First-principles data

Compound  Symmetry  Case  Functional  Remark  Specific surface energy [J m-2]
(100) orthorhombic W₄Mo₄Cr surface  #69  8.8 Å thin film  DFT-r2SCAN  -  3.24
(010) double perovskite calcium magnesium tungstate surface  -  5.6 Å thin film  GAM  doubtful: it includes the strain energy of another functional's geometry  0.95
(001) cubic WAl surface  #227  10.9 Å thin film  r²SCAN+rVV10  doubtful: it includes the strain energy of another functional's geometry  3.02
(010) triclinic Au₂GeBi₂ surface  #2  18.0 Å thin film  DFT (LDA)  doubtful: it includes the strain energy of another functional's geometry  0.85
(100) tetragonal Zn₃SSe₂ surface  #119  3.9 Å thin film  DFT-HSE06  -  0.29
(001) tetragonal Ti₂Ge surface  #139  14.3 Å thin film  DFT-PBEsol  -  1.79
(10-10) hexagonal BaCu₂Si surface  #194  7.2 Å thin film  r²SCAN+SOC  -  1.05
(11-20) rhombohedral Cu₆Al surface  #166  3.9 Å thin film  r²SCAN+D3(BJ)-ATM  doubtful: it includes the strain energy of another functional's geometry  1.92
(10-11) rhombohedral Co₂ZnSn₄ surface  #166  3.6 Å thin film  BLYP  doubtful: it includes the strain energy of another functional's geometry  0.50
(010) monoclinic Y₂Hf₂N₃ surface  #12  8.4 Å thin film  HISS  doubtful: it includes the strain energy of another functional's geometry  1.96
(010) monoclinic KSnH surface  #11  6.9 Å thin film  DFT-PBEsol  -  0.33
Y2SSeH2  P-3m1  (11-20) surface, 7.5 Å film  optB88-vdW  doubtful: it includes the strain energy of another functional's geometry  1.25
(100) tetragonal YFePdSi₂ surface  #119  11.8 Å thin film  HISS  doubtful: it includes the strain energy of another functional's geometry  0.68
(10-10) trigonal TiPd₇Cu₄ surface  #164  11.1 Å thin film  DFT (LDA)  doubtful: it includes the strain energy of another functional's geometry  2.19
(101) tetragonal Rh₃Si surface  #140  4.3 Å thin film  MS1  doubtful: it includes the strain energy of another functional's geometry  2.25
Ta6W5Ru  Immm  (001) surface, 13.6 Å film  MACE-MPA-0 (machine-learned potential)  -  2.99